{"formula": "Cu(111) (clean surface)", "case": "I atom (bonded to 4 F, and to Cu of the surface) of intact adsorbed IF5, coverage 1.14 per nm²", "xc": "r²SCAN+rVV10", "remark": "partly dissociated, with a bond stretched by over 18%", "minimum I–F bond length [Å]": 2.01, "maximum I–F bond length [Å]": 2.14, "adsorbate–surface I–Cu bond length [Å]": 2.46, "height h above the top non-H atom of the adsorbate-free slab [Å]": 2.3}